First-principles data

Compound & Case & Functional & Remark & Interatomic distance between the newly bonded Ta and I atoms in the product [angstrom] \\
\hline
OH-functionalized amorphous Ta$_{2}$O$_{5}$ at 4.7 OH/nm² & etch step *Ta + *OH + HI(g) → *Ta-I + H2O(g) (HI turning OH into H2O), at a site with one Ta that starts bonded to O at 1.86, O at 1.90, O at 1.93, O at 1.97, O at 2.16 and O at 2.17 Å, 1.27 nm² cell & r2SCAN+rVV10 & one patch of a glass that a learned potential made; the surface is metastable, as it has a lower form & 2.81 \\